Simulation summary

Task: estimate the SevenNet-0 (machine-learned potential) result for CuInO (C2/m).
Answer: wavenumber of the lowest-lying optical phonon at the Brillouin zone centre (negative if imaginary) -29.29 cm^-1

Q: What does PBE give for ZnP₂O₆ (C2/c) ([001], [010] shear strain component = +2.25%)?
A: The E(ε) − E(0) is 0.867 meV atom⁻¹ and the τ_shear is 1.036 GPa.